{"compound": "AgBi₃S₆", "space_group": "P1̄", "method": "r2SCAN", "remark": "without LO-TO splitting", "top optical phonon [cm⁻¹]": 325}